First-principles data

band alignment (HSE06, as a correction to r²SCAN) gives the (011̄2) face of ordered In₀.₅Al₀.₅F₃ (R3̄, no. 148) (against: InP) a barrier for electrons from InP by HSE06 of -0.52 eV, a barrier for holes from InP by HSE06 of 6.91 eV and a limiting barrier from InP by HSE06 of -0.52 eV.
band alignment (HSE06, as a correction to r²SCAN+rVV10) predicts that the (001) face of BiICl₂ (P1̄, no. 2) (against: InP) has a barrier for electrons from InP by HSE06 of 0.15 eV, a barrier for holes from InP by HSE06 of 1.86 eV and a limiting barrier from InP by HSE06 of 0.15 eV.
band alignment (HSE06, as a correction to r²SCAN+rVV10) gives the (110) surface of AsClF4 (Imm2) (against: InP) a barrier for electrons from InP by HSE06 of -0.33 eV, a barrier for holes from InP by HSE06 of 4.60 eV and a limiting barrier from InP by HSE06 of -0.33 eV.